Simulation summary

Q: What does TPSSh give for Mg3BN3 (space group P4/mmm)?
A: The theoretical smallest direct gap is 1.124 eV.

Q: What does evGW0@r2SCAN give for K2PtS2 (space group Cmc2_1) (at 2 GPa)?
A: The theoretical smallest direct gap is 3.519 eV.